Calculated properties

crystal & case & theory & remark & ¹⁷O quadrupolar coupling constant C_Q [MHz] \\
\hline
amorphous indium gallium zinc oxide with an atomic ratio of In:Ga:Zn = 5:1:6 & O atom (bonded to 2 In and 2 Zn; 2.93 Å from the defect) at an O vacancy holding two H (charge 0; as two H on metals; the missing O was bonded to 4 Zn; nearest metals Zn at 1.9 Å, Zn at 1.9 Å, Zn at 1.9 Å, Zn at 2.2 Å and Ga at 3.5 Å) & HSE06 on r2SCAN geometries & such values missed their lab check; a learned potential made the glass & -1.81 \\